First-principles data

With r2SCAN, we obtain for the (0001) surface of ZrTi2N (P63/mmc) an E_surf of 1.9 J m⁻².
Calculations on a (11-22) slab of MgTi5Ga3 (P6_3/mcm, #193) with r2SCAN yield an E_surf of 1.7 J m⁻².
With r2SCAN+U, we obtain for a (111) slab of NdCrO3 (Pnma, #62) (remark: may be polar) an E_surf of 1.9 J m⁻².
With r2SCAN, we obtain for a (010) slab of Mg15HgCd8Te8Se16 (P1, #1) an E_surf of 0.3 J m⁻².
With r2SCAN, we obtain for a (001) slab of Mg24Zn4Ni3SnO32 (I4/mmm, #139) (remark: may be polar) an E_surf of 0.8 J m⁻².
With r2SCAN+rVV10, we obtain for a (21-30) slab of CsMo3Te3 (P6_3/m, #176) an E_surf of 0.3 J m⁻².
With r2SCAN, we obtain for the (20-21) surface of TbNiZn (P-62m) (no spin) an E_surf of 1.3 J m⁻².
Calculations on a (112) slab of Nd5Pd2Bi (I4/mcm, #140) with r2SCAN yield an E_surf of 0.9 J m⁻².
Calculations on a (010) slab of CdIn2SeS3 (Imm2, #44) with r2SCAN yield an E_surf of 0.6 J m⁻².
With r2SCAN, we obtain for the (001) surface of Fe11Os5 (P4/mmm) an E_surf of 3.1 J m⁻².
With r2SCAN, we obtain for a (100) slab of Na3SrTa4O12 (Amm2, #38) an E_surf of 1.2 J m⁻².
Calculations on the (010) surface of NdMg5Ni (Cmcm) (no spin) with PBEsol yield an E_surf of 1.0 J m⁻².
Calculations on a (103) slab of ZnSnBi2 (I-42d, #122) with r2SCAN+rVV10 yield an E_surf of 0.6 J m⁻².
With r2SCAN, we obtain for the (110) surface of Nb3W5 (Im-3m) an E_surf of 3.1 J m⁻².
Calculations on the (10-14) surface of Sr3Pd7B2 (R-3m) with r2SCAN yield an E_surf of 1.0 J m⁻².
Calculations on the (100) surface of CoRu (Pmma) with r2SCAN yield an E_surf of 2.4 J m⁻².